DFT results

At the r²SCAN+U with the gap of HSE06, with independent particles level, stoiberite (Cu$_5$O$_{10}$V$_2$) shows a 193 nm k value of the film of 1.04 and a film refractive index at 193 nm of 2.34.

At the r²SCAN+rVV10 with the gap of HSE06, with independent particles level, zinc-blende indium arsenide (#216) shows a 193 nm k value of the film of 2.65 and a film refractive index at 193 nm of 1.49.

At the r²SCAN with the gap of HSE06, with independent particles level, AsCuO$_4$ (#15) shows a 193 nm k value of the film of 0.31 and a film refractive index at 193 nm of 1.34.

At the r²SCAN with the gap of HSE06, with independent particles level, ordered Ga$_{0.75}$Al$_{0.25}$N (#6) shows a 193 nm k value of the film of 0.34 and a film refractive index at 193 nm of 2.73.

At the r²SCAN, with independent particles level, CrB-type yttrium monosilicide shows a 193 nm k value of the film of 2.41, a film refractive index at 193 nm of 1.57 and a film thickness required to reach an optical density of 3 at 193 nm of 45 nm.

According to r²SCAN, with independent particles, Al$_4$Co$_5$Fe (#166) has a 193 nm k value of the film of 1.94, a film refractive index at 193 nm of 2.14 and a film thickness required to reach an optical density of 3 at 193 nm of 54 nm.

At the r²SCAN, with independent particles level, PSi$_2$Sr$_5$ (#140) shows a 193 nm k value of the film of 1.57 and a film refractive index at 193 nm of 1.13.

At the r²SCAN, with independent particles level, Ga$_7$GeNa$_2$ (#115) shows a 193 nm k value of the film of 2.18 and a film refractive index at 193 nm of 0.42.

According to r²SCAN, with independent particles, AuCa$_2$N (#63) has a 193 nm k value of the film of 1.10 and a film refractive index at 193 nm of 1.29.

At the r²SCAN, with independent particles level, B$_2$CaK$_3$O$_6$ (#12) shows a 193 nm k value of the film of 0.08 and a film refractive index at 193 nm of 1.82.

According to r²SCAN, with independent particles, BiMg$_3$Pd$_4$ (#166) has a 193 nm k value of the film of 1.45 and a film refractive index at 193 nm of 1.28.

According to r²SCAN with the gap of HSE06, with independent particles, FeMgO$_6$Pr$_2$ (#12) has a 193 nm k value of the film of 0.65 and a film refractive index at 193 nm of 2.06.

At the r²SCAN, with independent particles level, zirconium digermanide (#63) shows a 193 nm k value of the film of 2.87, a film refractive index at 193 nm of 1.34 and a film thickness required to reach an optical density of 3 at 193 nm of 38 nm.

According to r²SCAN, with independent particles, Na$_2$Pd$_3$Sn$_5$ (#36) has a 193 nm k value of the film of 1.78, a film refractive index at 193 nm of 1.07 and a film thickness required to reach an optical density of 3 at 193 nm of 63 nm.

At the r²SCAN, with independent particles level, CaO$_6$Sc$_4$ (#63) shows a 193 nm k value of the film of 0.62, a film refractive index at 193 nm of 2.44 and a film thickness required to reach an optical density of 3 at 193 nm of 167 nm.

According to r²SCAN with the gap of HSE06, with independent particles, CaLiMgN$_3$Si (#12) has a 193 nm k value of the film of 0.82 and a film refractive index at 193 nm of 2.76.

According to r²SCAN, with independent particles, Ga$_2$Ti (#141) has a 193 nm k value of the film of 3.08 and a film refractive index at 193 nm of 1.34.

According to r²SCAN+rVV10, with independent particles, C$_2$OTh$_3$ (#71) has a 193 nm k value of the film of 1.27 and a film refractive index at 193 nm of 2.05.

At the r²SCAN, with independent particles level, calcium ferrite-type NaO$_4$Ti$_2$ shows a 193 nm k value of the film of 0.78, a film refractive index at 193 nm of 2.16 and a film thickness required to reach an optical density of 3 at 193 nm of 134 nm.

According to r²SCAN, with independent particles, LiTbSb2 (P4/nmm) has a 193 nm k value of the film of 2.28, a film refractive index at 193 nm of 1.28 and a film thickness required to reach an optical density of 3 at 193 nm of 48 nm.

At the r²SCAN with the gap of HSE06, with independent particles level, magnesium orthosilicate (#36) shows a 193 nm k value of the film of 0.00 and a film refractive index at 193 nm of 1.89.

According to r²SCAN, with independent particles, Zr4In2N (I41/amd) has a 193 nm k value of the film of 2.38 and a film refractive index at 193 nm of 1.59.

At the r²SCAN, with independent particles level, In3Te2 (R-3m) shows a 193 nm k value of the film of 1.96 and a film refractive index at 193 nm of 1.08.

At the r²SCAN+rVV10 with the gap of HSE06, with independent particles level, AuNaP (#64) shows a 193 nm k value of the film of 1.75 and a film refractive index at 193 nm of 1.32.

At the r²SCAN, with independent particles level, A15 AsV$_3$ (#223) shows a 193 nm k value of the film of 1.93 and a film refractive index at 193 nm of 2.03.

According to r²SCAN, with independent particles, BaGdMo$_2$N$_5$ (#123) has a 193 nm k value of the film of 1.23, a film refractive index at 193 nm of 1.89 and a film thickness required to reach an optical density of 3 at 193 nm of 87 nm.

At the r²SCAN+rVV10, with independent particles level, Pd7InGa2 (I4/mmm) shows a 193 nm k value of the film of 1.38, a film refractive index at 193 nm of 1.23 and a film thickness required to reach an optical density of 3 at 193 nm of 80 nm.

According to r²SCAN, with independent particles, Hf$_3$Rh$_4$Si$_4$ (#71) has a 193 nm k value of the film of 1.96, a film refractive index at 193 nm of 2.22 and a film thickness required to reach an optical density of 3 at 193 nm of 53 nm.

At the r²SCAN, with independent particles level, Y2ThPd (Pnma) shows a 193 nm k value of the film of 1.72 and a film refractive index at 193 nm of 1.07.

According to r²SCAN, with independent particles, Cr$_5$S$_8$ (#12) has a 193 nm k value of the film of 1.63 and a film refractive index at 193 nm of 1.44.

At the r²SCAN, with independent particles level, orthorhombic Tb₆RhCd₅ (Immm, #71) shows a 193 nm k value of the film of 1.86, a film refractive index at 193 nm of 1.20 and a film thickness required to reach an optical density of 3 at 193 nm of 60 nm.

At the r²SCAN with the gap of HSE06, with independent particles level, yttrium chromite (#62) shows a 193 nm k value of the film of 0.34 and a film refractive index at 193 nm of 2.55.